Calculated properties

Compound, Symmetry, Method, Result
Y2Ni5C3, P4/mbm, r2SCAN, average QTAIM charge of Y 1.80 e; average QTAIM charge of Ni -0.14 e; average QTAIM charge of C -0.97 e
La2Ni8P, Amm2, r2SCAN, average QTAIM charge of La 1.46 e; average QTAIM charge of Ni -0.27 e; average QTAIM charge of P -0.73 e
Ba2Ca2P2O, I4/mmm, r2SCAN+rVV10, average QTAIM charge of Ba 1.32 e; average QTAIM charge of Ca 1.43 e; average QTAIM charge of P -2.00 e; average QTAIM charge of O -1.51 e
In6GeBr8, R-3, r2SCAN+rVV10, average QTAIM charge of In 0.71 e; average QTAIM charge of Ge 0.98 e; average QTAIM charge of Br -0.66 e
C2H8Mn2N2Se2, Pbca, r2SCAN+rVV10, average QTAIM charge of N -1.19 e; average QTAIM charge of H 0.21 e; average QTAIM charge of Mn 1.16 e; average QTAIM charge of C 0.34 e; average QTAIM charge of Se -1.16 e
C14H14Br2N6O, P-1, r2SCAN+rVV10, average QTAIM charge of C 0.31 e; average QTAIM charge of H 0.21 e; average QTAIM charge of O -1.28 e; average QTAIM charge of N -0.99 e; average QTAIM charge of Br -0.07 e
CoPO4·H2O, C2/c, r2SCAN+U, average QTAIM charge of Co 1.85 e; average QTAIM charge of H 0.66 e; average QTAIM charge of P 3.89 e; average QTAIM charge of O -1.41 e
Y9C4OI8, Pmmn, r2SCAN+rVV10, average QTAIM charge of Y 1.84 e; average QTAIM charge of C -2.34 e; average QTAIM charge of O -1.45 e; average QTAIM charge of I -0.72 e
Ti2Ni2Zn3, R-3m, r2SCAN, average QTAIM charge of Ti 1.35 e; average QTAIM charge of Ni -1.09 e; average QTAIM charge of Zn -0.17 e
Ti2Fe3Ir, P63/mmc, r2SCAN, average QTAIM charge of Ti 1.37 e; average QTAIM charge of Fe -0.27 e; average QTAIM charge of Ir -1.92 e
Sr2NiF6, P42/mnm, r2SCAN+U, average QTAIM charge of Sr 1.72 e; average QTAIM charge of Ni 1.51 e; average QTAIM charge of F -0.82 e
Co2NiAl3, P4/mmm, r2SCAN, average QTAIM charge of Co -2.06 e; average QTAIM charge of Ni -1.80 e; average QTAIM charge of Al 1.97 e